Crystal & System & Method & Remark & Quadrupole coupling C_Q of ⁷¹Ga [MHz] & Field-gradient asymmetry η \\
\hline
InGaZnO4 in the amorphous state & Ga atom (bonded to 4 O; 2.92 Å from the defect) at interstitial H (charge +1; as a hydroxyl; nearest metals In at 2.5 Å, In at 2.7 Å, Ga at 2.7 Å, Ga at 2.9 Å and In at 3.1 Å) & DFT-r2SCAN & such values missed their lab check; a learned potential made the glass & 15.3 & 0.68 \\